DFT results

compound; space group; theory; calculated optical absorption onset relative to E_g [eV]; direct optical absorption onset E_onset at 10 μm⁻¹ [eV]; α_direct at λ = 589 nm [per μm]; ideal PCE at 0.5 μm absorber thickness (direct transitions only) [%]
K2ZrTe3; #14; r2SCAN+rVV10 shifted to the HSE06 gap; 0.01; 0.80; 6.5; 23.9
KMn3FeO8; Cm; r2SCAN+U shifted to the HSE06 gap; 0.26; 3.36; 0.00; 5.2
RbNiH3; #194; r2SCAN shifted to the HSE06 gap; 0.00; 2.99; 0.00; 5.5
Sr3CaRu2O9; #14; r2SCAN shifted to the HSE06 gap; 0.15; 2.99; 0.00; 7.5